Calculated properties

BaPtTe [P-6m2] by PET-OMat-S (machine-learned potential) => bulk modulus 54 GPa
CdAg2TiS4 [I-4], on the lattice of MgAg2TiS4 by RS-DDH+SOC => calculated band gap 2.03 eV
Be3RuTi4 [Im-3m] by WC => calculated band gap 0.00 eV
Ca3W2N6 [I4/mmm], -2.4% biaxial strain in the (001) plane by r²SCAN => lattice constant a 3.792 Å, lattice constant c 20.07 Å, density 6.583 g/cm³, mean distance to the nearest neighbour 2.037 Å, shortest distance from W to its first shell of neighbours 1.824 Å, longest distance from W to its first shell of neighbours 1.949 Å